Calculated properties

AlNaSi2O6 jadeite, (110) surface plane, terminated by O over AlO
functional: r2SCAN
energy of filled surface states above the top of the valence band: 0.11 eV
depth of empty surface states below the conduction band minimum: 0.70 eV
direction-averaged surface stress (tensile positive): 1.9 N/m